{"compound": "otherwise unpassivated Si(001)-2×1 surface", "system": "band of the antisymmetric Si-H stretch of SiH2 bonded to two Ge (one mode per cell) at the reacting site before the step SiH2* → SiH* + H* (bridging neighbouring atoms of two dimers in one row (Ge and Ge)), 2.4 nm² cell", "method": "PBEsol", "d_avg of the bonds involved in the stretching mode [angstrom]": 1.506}
{"compound": "low-cristobalite SiO₂(101) (single-silanol coverage: 4.9 nm⁻²)", "system": "band of the antisymmetric N-C stretch of CH3 bonded to N (mixed with the rock of CH3 bonded to N; the 3rd highest in wavenumber of 3 such; one mode per cell) at the reacting site after the step Hf-O-H* + SiH(NMe2)3 → Hf-O-SiH(NMe2)2* + HNMe2 (earlier: HfCl4 binds at O-H and loses Cl as HCl, then H2O replaces the grafted group's Cl with OH, releasing HCl (three times)), 1.6 nm² cell", "method": "PBEsol", "remark": "the product may have lower forms", "d_avg of the bonds involved in the stretching mode [angstrom]": 1.469}
{"compound": "uncovered (110) face of molybdenum", "system": "band of the antisymmetric Mo-O stretch of O bonded to C and three Mo (one mode per cell) at the reacting site before the step OMe* → O* + CH3* (earlier: OMe is adsorbed alone), 1.1 nm² cell", "method": "PBEsol", "d_avg of the bonds involved in the stretching mode [angstrom]": 2.204}
{"compound": "Si₀.₅Ge₀.₅(100) with OH at each dimer's Si site and H at its Ge site, arranged on alternate sides of the dimer row", "system": "band of the Si-O stretch of OH bonded to Si (mixed with the bend of OH bonded to Si; motion of the slab's own bonds; one mode per cell) at the reacting site after the step O-H* + Hf(NMe2)4 → O-Hf(NMe2)3* + HNMe2, 1.2 nm² cell", "method": "PBEsol", "remark": "one random arrangement of the alloy; the product may have lower forms", "d_avg of the bonds involved in the stretching mode [angstrom]": 1.670}
{"compound": "bare wurtzite-type ZnO(101̄0)", "system": "band of the Mo-O stretch of O bonded to Mo and Zn (one mode per cell) at the reacting site after the step MoO2Cl2 → MoO2Cl* + Cl*, 1.3 nm² cell", "method": "rev-vdW-DF2", "remark": "the product may have lower forms", "d_avg of the bonds involved in the stretching mode [angstrom]": 1.760}
{"compound": "amorphous Si3N4 with 4.3 NH2 and 4.3 NH per nm²", "system": "band of the antisymmetric N-C stretch of CH3 bonded to N (mixed with the rock of CH3 bonded to N; the higher in wavenumber of 2 such; 3 modes per cell) at the reacting site after the step N-H* + Hf(NMe2)4 → N-Hf(NMe2)3* + HNMe2, 1.2 nm² cell", "method": "rev-vdW-DF2", "remark": "one small patch, and a learned potential made the glass; the product may have lower forms", "d_avg of the bonds involved in the stretching mode [angstrom]": 1.460}
{"compound": "uncovered (111) face of aluminum", "system": "band of the Al-F stretch of F bonded to two Al (one mode per cell) at the reacting site after the step MoF6 → MoF5* + F*, 1.1 nm² cell", "method": "rev-vdW-DF2", "remark": "the product may have lower forms", "d_avg of the bonds involved in the stretching mode [angstrom]": 1.849}
{"compound": "clean MgO(100) slab", "system": "band of the Si-C stretch of CH3 bonded to Mg and Si (mixed with the symmetric Si-C stretch of CH3 bonded to Si; one mode per cell) at the reacting site after the step SiMe3(NMe2) → SiMe3* + NMe2*, 1.4 nm² cell", "method": "rev-vdW-DF2", "remark": "the product may have lower forms", "d_avg of the bonds involved in the stretching mode [angstrom]": 1.922}
{"compound": "fully passivated Ge(100)-2×1 with one SH on each dimer atom along one side of the row and one H on each along the other", "system": "band of the antisymmetric Hf-N stretch of N bonded to two C and Hf (mixed with the rock of CH3 bonded to N; symmetric N-C stretch of CH3 bonded to N; one mode per cell) at the reacting site after the step S-H* + Hf(NMe2)4 → S-Hf(NMe2)3* + HNMe2, 1.3 nm² cell", "method": "PBEsol", "remark": "the product may have lower forms", "d_avg of the bonds involved in the stretching mode [angstrom]": 2.010}
{"compound": "hydroxylated alpha-Al₂O₃ (0001) carrying 15.3 × 10¹⁴ bridging OH/cm²", "system": "band of the O-H stretch of hydrogen-bonded OH bonded to two Al (the higher in wavenumber of 2 such; one mode per cell) at the reacting site after the step O-H* + SiPh(OMe)3 → O-SiPh(OMe)2* + MeOH, 1.4 nm² cell", "method": "r²SCAN+rVV10", "remark": "the product may have lower forms", "d_avg of the bonds involved in the stretching mode [angstrom]": 0.961, "interatomic force constant along the bond axis, from the Cartesian Hessian [eV/Å²]": 48.6, "H···O hydrogen-bond length [angstrom]": 1.92}
{"compound": "hydroxylated monoclinic HfO₂(1̄11) slab carrying 2.3 bridging and 2.3 terminal OH groups per square nanometer", "system": "band of the O-H stretch of hydrogen-bonded OH bonded to Ga and Hf (one mode per cell) at the reacting site after the step O-H* + GaEt3 → O-GaEt2* + C2H6, 1.3 nm² cell", "method": "PBEsol", "remark": "the product may have lower forms", "d_avg of the bonds involved in the stretching mode [angstrom]": 0.979}
{"compound": "uncovered (0001) face of ruthenium", "system": "band of the symmetric N-H stretch of NH2 bonded to two Ru (2 modes per cell) at the reacting site after the step N2H4 → NH2* + NH2* (N2H4 dissociates at its N-N bond), 1.0 nm² cell", "method": "rev-vdW-DF2", "remark": "the product may have lower forms", "d_avg of the bonds involved in the stretching mode [angstrom]": 1.027}
{"compound": "hydroxylated bixbyite-type In₂O₃(111) (3.4 bridging OH nm⁻²)", "system": "band of the symmetric In-O stretch of OH bonded to three In (mixed with the In-O stretch of OH bonded to Hf and In; one mode per cell) at the reacting site after the step O-H* + HfCl4 → O-HfCl3* + HCl, 1.8 nm² cell", "method": "PBEsol", "remark": "the product may have lower forms", "d_avg of the bonds involved in the stretching mode [angstrom]": 2.277}
{"compound": "GaAs(110) slab with a single H adsorbed on every top-layer As and a single OH on every top-layer Ga", "system": "band of the symmetric Si-C stretch of CH3 bonded to Si (one mode per cell) at the reacting site after the step O-H* + SiMe3(NMe2) → O-SiMe3* + HNMe2, 1.4 nm² cell", "method": "rev-vdW-DF2", "remark": "the product may have lower forms", "d_avg of the bonds involved in the stretching mode [angstrom]": 1.881}
{"compound": "uncovered (111) face of iridium", "system": "band of the symmetric Pt-C stretch of CH3 bonded to Pt (one mode per cell) at the reacting site after the step Pt(MeCp)Me3 → Pt(MeCp)Me2* + Me*, 1.0 nm² cell", "method": "rev-vdW-DF2", "remark": "other bonds also changed, which the equation doesn't show; the product may have lower forms", "d_avg of the bonds involved in the stretching mode [angstrom]": 2.103}
{"compound": "bare m-ZrO₂(1̄11)", "system": "band of the symmetric Si-C stretch of CH3 bonded to Si (one mode per cell) at the reacting site after the step SiMe3(NMe2) → SiMe3* + NMe2*, 1.3 nm² cell", "method": "r²SCAN+rVV10", "remark": "the product may have lower forms", "d_avg of the bonds involved in the stretching mode [angstrom]": 1.867, "interatomic force constant along the bond axis, from the Cartesian Hessian [eV/Å²]": 14.8}
{"compound": "amorphous InGaZnO4 with 6.9 OH per nm²", "system": "band of the Si-H stretch of SiH2 bonded to N and O (the higher in wavenumber of 2 such; one mode per cell) at the reacting site before the step O-SiH2(NEt2)* + H2O → O-SiH2(OH)* + HNEt2 (earlier: SiH2(NEt2)2 binds at O-H and loses NEt2 as HNEt2), 1.2 nm² cell", "method": "PBEsol", "remark": "one small patch, and a learned potential made the glass", "d_avg of the bonds involved in the stretching mode [angstrom]": 1.499}
{"compound": "AlN(10-10), with one OH on each top Al and one H on each top N", "system": "band of the O-H stretch of weakly hydrogen-bonded OH bonded to Al (4 modes per cell) at the reacting site before the step O-H* + MoO2Cl2 → O-MoO2Cl* + HCl, 0.9 nm² cell", "method": "r²SCAN+rVV10", "d_avg of the bonds involved in the stretching mode [angstrom]": 0.965, "interatomic force constant along the bond axis, from the Cartesian Hessian [eV/Å²]": 48.5, "H···O hydrogen-bond length [angstrom]": 2.35}
{"compound": "bare hexagonal La2O3(0001)", "system": "band of the antisymmetric C-H stretch of CH3 bonded to N (the lower in wavenumber of 2 such; one mode per cell) at the reacting site after the step SiMe3(NMe2) → SiMe3* + NMe2*, 1.2 nm² cell", "method": "r²SCAN+rVV10", "remark": "the product may have lower forms", "d_avg of the bonds involved in the stretching mode [angstrom]": 1.102, "interatomic force constant along the bond axis, from the Cartesian Hessian [eV/Å²]": 26.9}
{"compound": "clean GaN(101̄0) slab", "system": "band of the antisymmetric C-H stretch of CH3 bonded to N (mixed with the symmetric C-H stretch of CH3 bonded to N; the 3rd highest in wavenumber of 3 such; one mode per cell) at the reacting site after the step Hf(NMe2)4 → Hf(NMe2)3* + NMe2*, 1.0 nm² cell", "method": "rev-vdW-DF2", "remark": "the product may have lower forms", "d_avg of the bonds involved in the stretching mode [angstrom]": 1.112}